First-principles data

diffusion of the pair of substitutional S and a vacancy on Al sites along the Σ5 (310)[001] symmetric tilt grain boundary in CsCl-type RuAl was studied in RPBE (remark: not checked against measurements; the defect's lowest form includes an antisite, and might come apart; not relaxed in its magnetic state), where its E_segr vs the same defect in bulk RuAl (<0 = bound) equals -2.27 eV.